[DD-PBE0 on HSE06 geometries] silicon (Si), pair made of substitutional arsenic and substitutional zinc, charge 0, spin 1/2, about Cs symmetry, nucleus: Si with 4 Si at 2.35 to 2.36 Å, 3.81 Å from the atom with the most spin, mean of 2 alike, the lower in isotropic coupling's size of 2 such: spin-up minus spin-down electron count in the atom's Voronoi cell = 0.015 electrons